Calculated properties

the C11b MoSi₂ (112)[11̄0] symmetric tilt GB with S on Si sites (solute concentration per unit boundary area: 1.22 nm⁻²) was studied in r²SCAN (remark: not checked against measurements), where its ΔE_seg, most stable site, referenced to the like site in bulk MoSi₂ (negative for binding) equals -1.11 eV.